- B–Zr pair (neutral atoms, isolated), putative electronic ground state: scalar-relativistic r²SCAN energy of the next electron configuration found above the lowest (0.3 Å apart) 1 eV, energy of the next electron configuration found above the lowest (0.35 Å apart) 0.25 eV, energy of the next electron configuration found above the lowest (0.4 Å apart) 0.49 eV, energy of the next electron configuration found above the lowest (0.7 Å apart) 0.83 eV, energy of the next electron configuration found above the lowest (0.8 Å apart) 0.59 eV, energy of the next electron configuration found above the lowest (0.9 Å apart) 0.44 eV
- methylated amorphous SiO$_2$ as a model for SiOCH, with 2.8 Si–CH$_3$ nm⁻² and 1.4 OH nm⁻², reaction O-H* + benzaldehyde → O-(benzaldehyde·H)*, surface cell area 1.45 nm²: optB88-vdW//r²SCAN+rVV10 (remark: r2SCAN+rVV10 missed its lab check on barriers; a lower, reacted state exists; one patch of a glass that a learned potential made; the slab may have a lower form) activation barrier (from the adsorbed state) 1.47 eV
- amorphous 1:3:2 indium-gallium-zinc oxide, Ga atom (bonded to 4 O; 3.73 Å from the defect) at interstitial H (charge -1; as H on metal; nearest metals Zn at 1.7 Å, Zn at 1.7 Å, Ga at 2.8 Å, Ga at 3.0 Å and Ga at 3.4 Å): DFT-r2SCAN (remark: such values missed their lab check; a learned potential made the glass; usually not the lowest form at this charge) quadrupole coupling C_Q of ⁷¹Ga 15.8 MHz, field-gradient asymmetry η 0.53
- amorphous 1:1:2 indium-gallium-zinc oxide, Ga atom (neighbours O at 1.79, 1.84, 1.92 and 1.95 Å; nearest metal Zn at 2.73 Å; 2.45 Å from the defect) at interstitial H (charge +1; as a hydroxyl; nearest metals Ga at 2.5 Å, Zn at 2.6 Å, Zn at 2.6 Å, Ga at 2.7 Å and In at 2.7 Å): HSE06 ΔSCF on r²SCAN geometries (remark: not checked against measurements; a learned potential made the glass; without the cell's charged background, about 0.2 eV higher per unit of positive charge) core-level Ga 2p binding-energy shift (relative to its element's mean in the defect-free film) 0.15 eV
- amorphous In-Ga-Zn oxide (In:Ga:Zn = 2:1:3), O atom (neighbours Zn at 2.02 Å (which has 4 O), Zn at 2.04 Å (4 O), In at 2.12 Å (5 O), Zn at 2.21 Å (5 O); 2.69 Å from the defect) at an O vacancy (charge +2; the missing O was bonded to 2 In and 1 Zn; nearest metals Zn at 2.1 Å, In at 2.2 Å, In at 2.3 Å, In at 3.3 Å and Zn at 3.5 Å): HSE06 on r²SCAN geometries (remark: such values missed their lab check; a learned potential made the glass) quadrupole coupling C_Q of ¹⁷O 1.55 MHz, field-gradient asymmetry η 0.11
- clean (110) surface of GaAs, O atom (in O2; bonded to O, and to As of the surface) of reacted O3 (split into O2 (on As and Ga) and O (on Ga)), θ = 0.74 nm⁻²: r²SCAN ΔSCF on r²SCAN+rVV10 geometries (remark: its lab check passed, but had no case like this; other products may be lower; less sure, as electrons probably drifted into a level that the hole pulls down) core-level O 1s binding energy (from the vacuum level of the adsorbate-free surface, calibrated to one measured line) 536.55 eV
- bare tetragonal W2N(001), of the β-Mo2N type, reaction H2 → H* + H* (on the surface's metal atoms), surface cell area 1.46 nm²: r²SCAN+rVV10 (remark: this method missed its lab check on barriers; the adsorbed molecule has a nearly broken bond; the slab has a lower form) activation barrier (from the adsorbed state) 0.03 eV
- amorphous InGaZnO4, Zn atom (neighbours O at 1.89, 2.00, 2.01 and 2.14 Å; nearest metal Zn at 3.10 Å), defect-free, quenched sample 6: r²SCAN ΔSCF (remark: not checked against measurements; a learned potential made the glass) core-level Zn 2p binding-energy shift (relative to its element's mean in the defect-free film) -0.29 eV
- anatase O$_2$Ti, substitutional Mg on the Ti site (MgTi), charge -1, spin 1/2, about C2v symmetry, nucleus: Mg with 6 O at 2.01 to 2.18 Å, part of the defect, 2.18 Å from the atom with the most spin: r²SCAN on HSE06 geometries (remark: this charge is never the stable one; the isotropic part lacks core polarization) isotropic ²⁵Mg hyperfine coupling a 1.47 MHz, axial ²⁵Mg hyperfine coupling b (A∥ = a + 2b) -0.22 MHz
- Zr (P6$_3$/mmc), bound vacancy–nitrogen pair, N coordinated by 5 Zr: DFT-r2SCAN Bader charge of N -1.84 e, Bader volume of N 13.7 Å³
- gas-phase reaction Ru(EtCp)Me(CO)2 + H2 → RuHMe(CO)2 + EtCpH: transition-state theory on ωB97M-V//PBE0-D3(BJ) (remark: not checked against measurements; oxidative addition wasn't searched) log10 of the rate per molecule in s⁻¹ under 100 Pa of the co-reactant (200 °C) -22.2, log10 of the rate per molecule in s⁻¹ under 100 Pa of the co-reactant (300 °C) -17.6, log10 of the rate per molecule in s⁻¹ under 100 Pa of the co-reactant (400 °C) -14.4
- p(2×2) asymmetric-dimer reconstruction of clean Si(100), C atom (bonded to 3 H and C; one of 2 alike) of intact adsorbed HNEt2, θ = 0.85 nm⁻²: PBEsol ΔSCF on r²SCAN+rVV10 geometries core-level C 1s binding energy (from the vacuum level of the adsorbate-free surface, calibrated to one measured line) 290.58 eV